Calculated properties

- GeSi3 (space group P-4m2), neutral germanium-site vacancy (V_Ge), 64-atom cell, Si-rich: PBE (remark: doubtful: it includes the strain energy of another functional's geometry) defect formation enthalpy ΔHf 3.30 eV
- Pb2STe (space group R-3m), neutral tellurium on the lead site (Te_Pb), 28-atom cell, from the pure elements: LDA (remark: doubtful: it includes the strain energy of another functional's geometry) defect formation enthalpy ΔHf 2.01 eV
- NbVSe4 (space group P-6m2), neutral selenium-site vacancy (v_Se) (next to 3 V), 24-atom cell, from the pure elements: PBE+D3(BJ) defect formation enthalpy ΔHf 2.06 eV
- InKBr2 (space group P-3m1), neutral indium on the potassium site (In_K), 36-atom cell, from the pure elements: PBE defect formation enthalpy ΔHf 2.15 eV
- Zn5CdO6 (space group R3), neutral zinc-site vacancy (V_Zn) (site 3 of 3), 24-atom cell, from the pure elements: PBEsol defect formation enthalpy ΔHf 5.49 eV
- Al3PAs2 (space group Cc), neutral Al vacancy (site 2 of 3), 36-atom cell, from the pure elements: MACE-MPA-0 (machine-learned potential) defect formation enthalpy ΔHf 3.62 eV
- rock salt TlCl (space group Fm-3m), neutral copper interstitial (Cu_i), 32-atom cell, Tl-rich: PBEsol (remark: doubtful) defect formation enthalpy ΔHf 1.77 eV
- MgAl2O4 spinel (space group Fd-3m), neutral Al vacancy, 28-atom cell, from the pure elements: LDA defect formation enthalpy ΔHf 12.98 eV
- Al2GaN3 (space group P-3m1), neutral nitrogen-site vacancy (V_N) (next to 3 Al and 3 Ga), 24-atom cell, from the pure elements: LDA defect formation enthalpy ΔHf 4.52 eV
- InGa2P2As (space group Cm), neutral gallium-site vacancy (V_Ga), 30-atom cell, from the pure elements: r2SCAN (remark: doubtful: it includes the strain energy of another functional's geometry) defect formation enthalpy ΔHf 4.41 eV
- AlGaIn2O6 (space group P-6m2), neutral oxygen-site vacancy (V_O) (next to 3 Al), 30-atom cell, from the pure elements: MACE-MPA-0 (machine-learned potential) defect formation enthalpy ΔHf 6.14 eV
- MoWS4 (space group R3m), neutral tungsten-site vacancy (V_W), 24-atom cell, from the pure elements: vdW-DF-cx (remark: doubtful: it includes the strain energy of another functional's geometry) defect formation enthalpy ΔHf 6.28 eV